DFT results

formula & system & theory & remark & result \\
\hline
HfO$_2$ in the polar orthorhombic Pca2_1 phase & (111)-oriented film, +1% biaxial strain & DFT-PBEsol & not checked against measurements & mean static permittivity (at fixed strain) 23.3; static permittivity normal to the film (at fixed strain) 22.4; mean optical permittivity 5.13; static permittivity along the long axis a (at fixed strain) 20.6; static permittivity along b (at fixed strain) 25.9; static permittivity along the polar axis c (at fixed strain) 23.3 \\
atomic Cl adsorbed on Si(100)-(2×1), with one Cl on each dimer atom & at an adsorbate coverage of 0.85 per square nanometre & r2SCAN+rVV10 & a bond of the surface opens & deformation energy of the surface 2.58 eV; interaction energy of the deformed adsorbate and surface -4.18 eV; nonlocal dispersion term of the adsorption energy -0.20 eV; zero-point energy change on adsorption 0.04 eV; highest harmonic wavenumber of the adsorbate 518 cm-1 \\
the reaction Al(CH3CH(CH2)CH3)2(CH2CHCH2)* → Al(CH3CH(CH2)CH3)2* + CH2CHCH2* on Al/Co-terminated CoAl(110) & - & harmonic transition-state theory on r2SCAN+rVV10//rev-vdW-DF2 & the same calculation in rev-vdW-DF2 missed its lab check on barriers; a bond is so stretched that an adsorbate may be little more than its pieces; the program warned about an electronic state; no saddle, as the path falls straight to the products; the slab's lower magnetic state isn't used & log10 of the forward rate constant in s⁻¹ (200 °C) 12.4; log10 of the forward rate constant in s⁻¹ (300 °C) 12.5; log10 of the forward rate constant in s⁻¹ (400 °C) 12.6 \\
gas-phase unimolecular decomposition of the ZnHF cation to ZnF + H⁺ & - & ωB97M-V//ωB97X-D3(BJ) & not checked against measurements & dissociation energy at 0 K 4.68 eV \\
amorphous In-Ga-Zn-O (In:Ga:Zn = 5:1:3) & O atom (bonded to 4 In; 3.78 Å from the defect) at an O vacancy (charge 0; the missing O was bonded to 3 In and 1 Zn; nearest metals In at 1.7 Å, In at 1.8 Å, In at 2.7 Å, Zn at 2.7 Å and In at 3.6 Å) & DFT (r2SCAN) & not checked against measurements; a learned potential made the glass; with the core hole its sign may differ & initial-state O 1s binding-energy shift (relative to its element's mean in the defect-free film) -0.51 eV; initial-state O 1s binding-energy shift (relative to the same atom without the defect) 0.10 eV \\
the gas-phase dissociative electron attachment e⁻ + CF3OCF3 → CF3OCF2⁻ + F & parent molecule: bis(trifluoromethyl) ether & B2GP-PLYP-D3(BJ)//ωB97X-D3(BJ) & not checked against measurements & thermochemical threshold energy at 0 K 3.11 eV \\
a free-standing (112) film of 8 cation layers cut from tetragonal (P42/nmc) Hf0.5Zr0.5O2 & indexed on a 3.6 × 3.6 × 5.2 Å cell, Hf and Zr in alternate planes, with 1 × (3 O replaced by 2 N) on each face per 37 Å² cell & r2SCAN on r2SCAN+rVV10 geometries & not checked against measurements & energy of the crystal that it was cut from relative to the bulk monoclinic (P21/c) phase 114.1 meV per cation \\
coherently strained W film on bare cubic TaN(100) & - & RPBE & the same calculation in r2SCAN+rVV10 missed its lab check on wetting; includes a change of the substrate itself; a soft, vacancy-free slab, unlike the real crystal; the slab's layers can slide, which moves energies by 0.2 eV & energy per atom to add monolayer 3 from the unstrained bulk metal 0.26 eV \\